r2SCAN meta-GGA predicts that AgScSeS in R3m has a largest clamped film e31f of 0.61 C/m² and a largest harvesting figure of 2.1 GPa. r2SCAN meta-GGA predicts that zinc-blende beryllium polonide in F-43m has a largest clamped film e31f of 0.31 C/m² and a largest harvesting figure of 1.1 GPa. r²SCAN+rVV10 and r²SCAN gives AsOF in Cc a largest clamped film e31f of 0.28 C/m² and a largest harvesting figure of 1.7 GPa. PBEsol+U gives La5V2O12 in C2 a largest clamped film e31f of 1.16 C/m² and a largest harvesting figure of 6.3 GPa. r²SCAN+rVV10 and r²SCAN gives Ba2BiAlSe5 in Cmc21 a largest clamped film e31f of 0.40 C/m² and a largest harvesting figure of 1.2 GPa. r²SCAN+rVV10 and r²SCAN gives LiMnO4·3H2O in P63mc a largest clamped film e31f of 0.08 C/m² and a largest harvesting figure of 0.11 GPa.